compound; symmetry; case; theory; remark; result
VNbS4; #65; -; revPBE; doubtful: a missing or small moment may come from starting with too little spin, or none; DOS within ~0.2 eV of EF 0.719 states/eV per atom
MnCoB2; #31; +1% axial strain in the [100] direction; PBEsol; -; "cell length a 3.040 Å; lattice parameter b 5.197 Å; c lattice constant 3.967 Å; ρ 7.181 g/cm3; average nearest-neighbor distance ⟨dNN⟩ 1.962 Å; minimum first-shell distance around Co 2.074 Å"